## gaseous ZnCl(StBu), name: (tert-butanethiolato)chlorozinc
binary-encounter-Bethe (BEB) theory on Hartree-Fock orbitals with an ωB97M-V threshold results
remark: not checked against measurements
total cross section for ionization by electron impact at 10 eV: 0.212 Å²
total cross section for ionization by electron impact at 12 eV: 0.769 Å²
total cross section for ionization by electron impact at 15 eV: 2.77 Å²
total cross section for ionization by electron impact at 20 eV: 7.09 Å²
total cross section for ionization by electron impact at 30 eV: 13.3 Å²
total cross section for ionization by electron impact at 50 eV: 18.4 Å²

## amorphous In-Ga-Zn oxide (In:Ga:Zn = 5:1:3), O atom (neighbours Zn at 2.01 Å (which has 4 O), In at 2.11 Å (5 O), In at 2.17 Å (7 O), In at 2.30 Å (6 O); 2.51 Å from the defect) at an O vacancy (charge +2; the missing O was bonded to 2 In and 1 Zn; nearest metals Zn at 2.0 Å, In at 2.4 Å, In at 2.5 Å, In at 3.4 Å and In at 3.5 Å)
LAK ΔSCF on r2SCAN geometries results
remark: not checked against measurements; a learned potential made the glass; without the cell's charged background, about 0.2 eV higher per unit of positive charge
O 1s BE shift vs. mean O BE of the defect-free film: 0.33 eV

## NH₂⁻ + YH₂ fragmentation channel in DEA to gaseous YH₂(NH₂)
PBE0-D3(BJ)//ωB97X-D3(BJ) results
remark: not checked against measurements
0 K thermochemical threshold energy: 3.69 eV

## 1T-HfS2 (space group P-3m1), As on Hf's site
HSE06 results
nearest-neighbour As–S distance, charge state 0: 2.44 Å
As displacement from the ideal lattice site, charge state 0: 0.01 Å
nearest-neighbour As–S distance, charge state -1: 2.50 Å
As displacement from the ideal lattice site, charge state -1: 0.01 Å

## bare α-Al2O3(0001), surface O atom (bonded to 3 Al, and to Si of the adsorbate; 0.1 Å below the adsorbate-free surface's top heavy atom; one of 2 alike) beside reacted trisilylamine (split into H8NSi3 (on Al and O) and H (on Al)), coverage 0.73 per nm²
r2SCAN on r2SCAN+rVV10 geometries results
remark: other products may be lower
O Bader charge (ground state): -1.68 e
final-state Bader charge of O, including the core-hole charge: -0.98 e

## amorphous MoO3 with 4.1 OH per nm² (a model of molybdenum's native oxide), reaction O-H* + Ru(tmm)(CO)3 → O-Ru(CO)3(tmm·H)* (Ru(tmm)(CO)3 = tricarbonyl(trimethylenemethane)ruthenium) at a full inhibitor layer of acetic acid (bound by AcOH + OH* → C2H3O2* + H2O; 4.1 per nm²), less one molecule per cell,, 1.46 nm² cell, gas at 10 Pa
transition-state theory on rev-vdW-DF2//r2SCAN+rVV10 results
remark: not checked against measurements; a structure isn't fully relaxed; from a constrained structure, not a true saddle; one patch of a glass that a learned potential made; the reference layer relaxed to a lower form; with estimated vibrations
Arrhenius activation energy at 250 °C, relative to the adsorbed state: 0.96 eV
log10 of the rate constant from the adsorbed state in s⁻¹ at 250 °C: 4.0
log10(k_rev/s⁻¹) at 250 °C: 4.1
log10 of forward reaction events per site per second at 250 °C, disregarding the reverse reaction: -6.0

## Σ11 (995)/(-3 -3 13)[1-10] asymmetric tilt grain boundary in diamond-cubic Si
r2SCAN results
remark: from thin grains and few k-points, so it can be tenths of an eV off
calculated energy gap: 0.86 eV

## Ti solute atom at the [001] symmetric tilt Σ5 (310) grain boundary in face-centred cubic Ir, substitutional at an Ir site 0.6 Å from the GB plane, one solute per 0.94 nm²
r2SCAN results
remark: this method missed its lab check
E_seg vs. substitutional solute in bulk Ir (E_seg < 0: segregation favored): 0.68 eV

## gas-phase reaction IrO3 → IrO2 + O
a collision-limit estimate on PBE0-D3(BJ) with Lindemann falloff results
remark: not checked against measurements
log10 of an upper bound on the rate constant in s⁻¹ at 300 °C, in 100 Pa of N₂: -24.5

## [Ru(C₂H₃N₃)(OH)(H₂O)₄]²⁺ complex in water, octahedral, doublet, ligand bound by 1 ring N, protonated at ring N; ligand, in any protonation state: 1,2,3-triazole
ωB97M-V/SMD//B3LYP-D4 with no outer waters results
Wiberg index of the bond between ruthenium and the ligand's endocyclic nitrogen: 0.47
Ru–OH Wiberg bond index: 0.80
min. Ru–O(aqua) Wiberg bond order (WBO): 0.26
max Wiberg BO for Ru–aqua bonds: 0.36

## rutile TiO₂ codoped with 1 Sb_Ti and 1 N_O per 8 f.u., stress-free orthorhombic cell (Imm2), most stable ordering examined
r2SCAN+rVV10 results
remark: not checked against measurements
effective coordination number (ECoN) of Ti: 5.8
largest titanium shift from the ideal position: 0.11 Å
largest nitrogen shift from the ideal position: 0.01 Å
largest oxygen shift from the ideal position: 0.06 Å

## initially bare β-Si3N4(10-10), after replacing 4.5 N per nm² by 3 F each, reaction N(surface) + 3 HF(g) → 3 F(surface) + NH3(g), 1.32 nm² cell
HSE06//r2SCAN+rVV10 results
remark: not checked against measurements; a rebuilt layer, which a real surface needn't reach
mean energy of reaction for building up this coverage from zero: -5.65 eV
avg. reaction energy, initial coverage 3.0 nm⁻², final coverage as stated: -4.75 eV